Computed values

- polar o-ZrO2 with 18.8% of the cations replaced by Tb and 4.69% of the O sites left vacant as compensation, zero external stress, one Zr26Tb6O61 SQS supercell, one domain, index 1 for the long axis and 3 for the polar axis, pointing along P relative to fluorite: HSE06 (remark: not checked against measurements; the polar phase is strongly distorted; a more distorted form of the stress-free polar phase is lower) piezoelectric stress constant e33 -0.10 C m⁻², piezoelectric stress constant e31 0.02 C m⁻², piezoelectric stress constant e32 -0.35 C m⁻², piezoelectric stress constant e15 0.13 C m⁻², piezoelectric stress constant e24 0.71 C m⁻²
- cubic Mo (Im-3m), interstitial B, 108-atom host supercell: r²SCAN (remark: not checked against measurements) energy by which it is favoured over off-centre substitutional B on the Mo site (bulk reservoir for any replaced atom) 0.40 eV
- cubic Al (Fm-3m), vacancy-trapped iodine, I coordination: 12 Al, incl. E_f(vacancy), I source: HI, H2 released: RPBE on rescaled r²SCAN geometries (remark: not checked against measurements) solution energy without ZPE correction 3.14 eV, energy of solution corrected for zero-point vibrations using r2SCAN frequencies 3.16 eV
- Ga-Zn-O in the amorphous phase (Ga:Zn at. ratio 1:2), O atom (bonded to 1 Ga and 2 Zn; 2.42 Å from the defect) at interstitial H (charge +1; as a hydroxyl; nearest metals Zn at 2.4 Å, Zn at 2.5 Å, Zn at 2.6 Å, Zn at 3.2 Å and Zn at 3.2 Å): r²SCAN (remark: not checked against measurements; a learned potential made the glass; without the cell's charged background, about 0.2 eV higher per unit of positive charge; with the core hole its sign may differ) initial-state O 1s core-level binding energy shift relative to the O average in the defect-free film -0.46 eV, initial-state O 1s core-level shift (CLS) from the same atom's binding energy in the pristine structure 0.09 eV
- TiSi (Pnma), randomly placed Si vacancies, 3.1 per 100 lattice sites, or 6% of the Si sites, begun with parallel moments, atoms at rest, averaged over directions, two spin channels in parallel: r²SCAN + Kubo-Greenwood on PBEsol geometries (remark: spin mixing could raise it; may be somewhat high, as the method gives the perfect crystal a resistivity too; the host has few or slow carriers, so it may be off severalfold; this functional tends to overestimate metals' moments; relaxed without spin) residual (zero-temperature) resistivity 134 μΩ cm, concentration-normalised residual resistivity of the defects 43 μΩ cm per % of sites
- diamond cubic Si (Fd-3m), Ga on Si's site next to interstitial Cr, charge +1, spin 2, about Cs symmetry, nucleus: Si with 4 Si at 2.33 to 2.42 Å and 1 Cr at 2.52 Å, 2.52 Å from the atom with the most spin, mean of 2 alike: HSE06 spin density integrated over the atom's Voronoi cell 0.056 electrons, s contribution to the site's PAW-sphere spin magnetisation -0.003 electrons, PAW-sphere p spin population of the atom 0.006 electrons, integrated d spin density inside the atomic PAW sphere 0.007 electrons
- CH3CH2NH2 adsorbed on Co/Si-terminated CoSi2(110): rev-vdW-DF2 (remark: this method missed its lab check on binding energies) free energy of adsorption with harmonic vibrational contributions at 200 °C and 10 Pa 0.06 eV, free energy of adsorption with harmonic vibrational contributions at 300 °C and 10 Pa 0.32 eV, free energy of adsorption with harmonic vibrational contributions at 400 °C and 10 Pa 0.57 eV
- α-Al2O3, Al-site Re, ground-state configuration in each charge state: DD-r²SCAN (remark: the supercell may bias an open shell's anisotropy; not checked against measurements) linear strain dependence of the formation energy under in-plane biaxial tension on (001), defect charge +1, Fermi level pinned at the valence band edge -140 meV/%, strain sensitivity of the charged-state formation energy at the VBM, q = +1, uniaxial tensile stress along [100], signed per unit tensile strain -50 meV/%
- In-Zn-O in the amorphous phase (In:Zn at. ratio 5:1), O atom (bonded to 2 In and 2 Zn; 3.25 Å from the defect) at an O vacancy (charge +2; the missing O was bonded to 2 In and 2 Zn; nearest metals Zn at 2.3 Å, In at 2.4 Å, In at 2.4 Å, Zn at 2.7 Å and In at 3.8 Å): LAK on r²SCAN geometries (remark: such values missed their lab check; a learned potential made the glass) ¹⁷O C_Q 1.25 MHz
- amorphous In-Ga-Zn-O (In:Ga:Zn = 3:2:1), In atom (bonded to 5 O; 3.54 Å from the defect) at interstitial H (charge -1; as H on metal; nearest metals Ga at 1.7 Å, Zn at 1.7 Å, Ga at 2.4 Å, In at 2.9 Å and In at 2.9 Å): r²SCAN (remark: not checked against measurements; a learned potential made the glass; usually not the lowest form at this charge; without the cell's charged background, about 0.2 eV higher per unit of positive charge; with the core hole its sign may differ) initial-state In 1s core-level binding energy shift relative to the In average in the defect-free film 0.14 eV, initial-state In 1s core-level shift (CLS) from the same atom's binding energy in the pristine structure 0.08 eV
- the reaction Hf(NH2)CpCl* → Hf(HCl)Cp(NH)* on Hf/N-terminated HfN(100): RPBE//rev-vdW-DF2 (remark: this method puts whole depositions too far uphill) reaction energy with each species adsorbed separately 3.19 eV
- wurtzite AlN (P63mc), Si on Al's site next to a vacancy of Al, net spin 2 μB at charge 0 and 1 μB at charge -1: HSE06 (remark: such energies were too low in their lab check) Eem for electron capture at q = 0 (vertical, if radiative) 2.92 eV, vertical excitation energy from the defect level to the CBM, initial charge state -1 4.26 eV, Eem for hole capture at q = -1 (vertical, if radiative) 1.33 eV, vertical excitation energy from the VBM to the defect level, initial charge state 0 2.68 eV